{"formula": "Pb5SnTe6", "sg": "C2/m, monoclinic", "xc": "DFT-r2SCAN", "cell length a [Å]": 7.973, "lattice parameter b [Å]": 13.81, "c lattice constant [Å]": 7.973, "density [g/cm3]": 7.705, "mean nearest-neighbour (NN) spacing [Å]": 3.230, "lattice parameter β (conventional cell) [°]": 109.5}
{"formula": "Ba4Zn4N", "sg": "I4/mmm", "case": "K substituting for Ba, 1 in 16", "xc": "DFT-r2SCAN", "cell length a [Å]": 7.921, "c lattice constant [Å]": 8.685, "average distance from the dopant site to its nearest neighbor [Å]": 3.010, "relative variation of the volume per atom [%]": 0.196}
{"formula": "InMnI3", "case": "(110) thin film, about 8 Å thick (on the ordered crystal's own axes)", "xc": "DFT-PBEsol", "remark": "not the ground state", "cell length a [Å]": 5.351, "lattice parameter b [Å]": 8.566, "mean nearest-neighbour (NN) spacing [Å]": 2.775, "thickness between the outermost atoms [Å]": 6.928}
{"formula": "Hf6VC7", "sg": "C2/m, monoclinic", "xc": "DFT-r2SCAN", "cell length a [Å]": 5.613, "lattice parameter b [Å]": 3.241, "c lattice constant [Å]": 18.52}